First-principles data

r²SCAN+rVV10 gives LiB4N4 (001) [C2/m] a γ_surf of 0.4 J m-2.
r2SCAN meta-GGA gives Al4Co3Mn (11-20) [R-3m] a γ_surf of 1.9 J m-2.
r²SCAN+rVV10 gives the (132) surface of WCd7As16 [I222] (remark: may be polar) a γ_surf of 0.6 J m-2.
r2SCAN meta-GGA predicts that half-Heusler NiZrSb (331) (spin-unpolarized) has a γ_surf of 1.2 J m-2.
r2SCAN meta-GGA predicts that BeSi2B2 (10-10) [P63mc] has a γ_surf of 1.9 J m-2.
r2SCAN meta-GGA gives Ca9As2Se6 (2-1-12) [P-31m] a γ_surf of 0.5 J m-2.
r2SCAN meta-GGA gives AlW3 (103) [P4/mmm] a γ_surf of 2.8 J m-2.
r2SCAN meta-GGA gives WSc5LuN8 (013) [Immm] a γ_surf of 2.0 J m-2.